Computed values

hybrid DFT (HSE06) gives Mg incorporated on the Ag sublattice in NaY₂AgSe₄ (sodium yttrium silver selenide) (P2/m, monoclinic) (1 in 4) a calculated max. energy gap near E_F of 2.293 eV and a calculated energy gap between occupied and unoccupied states of 0.000 eV.

hybrid DFT (HSE06) gives Na substituting for Sc in Sc6WO12 (R-3) (16.7% Na) a calculated max. energy gap near E_F of 2.180 eV, a calculated energy gap between occupied and unoccupied states of 1.848 eV, a total magnetic moment per cell of 2 μ_B and a highest spin moment of any atom of 0.649 μ_B.

HSE12 predicts that a neutral Sc vacancy in a sheet of ScSeCl (36-atom cell) (remark: doubtful) has a calculated max. energy gap near E_F of 1.280 eV.

In the lab, undoped CaO (Fm-3m) shows a band gap of 6.9 eV (direct, optical). TASK gives Sc incorporated on the Ca sublattice in rock-salt CaO (6.25% Sc) (remark: doubtful: the moment doesn't fit the electron count, so bands are partly filled on this k-mesh) a calculated max. energy gap near E_F of 4.964 eV and a calculated energy gap between occupied and unoccupied states of 0.000 eV.

HISS gives Ba₃CaFe₂O₉ (barium calcium iron oxide) (P-3m1, trigonal) a calculated max. energy gap near E_F of 2.748 eV, a calculated energy gap between occupied and unoccupied states of 2.748 eV and a highest spin moment of any atom of 2.869 μ_B.

hybrid DFT (HSE06) predicts that Cd₅SSeTe₃ (P1, triclinic) has a calculated max. energy gap near E_F of 1.184 eV and a calculated energy gap between occupied and unoccupied states of 1.184 eV.

hybrid DFT (HSE06) gives InAsO4 (Cmcm) a calculated max. energy gap near E_F of 3.521 eV and a calculated energy gap between occupied and unoccupied states of 3.521 eV.

DFT-PBEsol predicts that Li substituting for Hg in Mg2HgZnTe4 (P-4m2) (1 in 4) has a calculated max. energy gap near E_F of 1.193 eV and a calculated energy gap between occupied and unoccupied states of 0.000 eV.